Calculated properties

## beta-Ga2O3, Zn_{Ga}-N_{O} pair, charge +2, spin 1, on the Ga site with 4 O at a mean 1.84 Å and the O site with 3 Ga at a mean 1.91 Å, about C1 symmetry
PBEsol on HSE06 geometries results
remark: such values missed their lab check; the ground state is unsure; not corrected for spin contamination; values under 150 MHz may be the supercell's
spin-spin dipolar zero-field splitting parameter D: 29446 MHz
spin-spin ZFS parameter abs(ESS): 149 MHz

## (0001)-oriented wurtzite-type Al0.86B0.14N between W-terminated WN(0001) electrodes at zero bias, 8 cation planes thick, ordered alloy with zigzag chains of the rarer cation, NiAs-type WN strained to fit the film, single domain, planes counted from the interface that the polarization points away from
r2SCAN+rVV10 results
remark: not checked against measurements; the electrode is strained by up to 5.5%; an interface reacted
mean net Bader charge on the cations of cation layer 1: 2.36 e
mean net Bader charge on the cations of cation layer 2: 2.36 e
mean net Bader charge on the cations of cation layer 3: 2.36 e
mean net Bader charge on the cations of cation layer 4: 2.36 e
mean net Bader charge on the cations of cation layer 5: 2.36 e
mean net Bader charge on the cations of cation layer 6: 2.36 e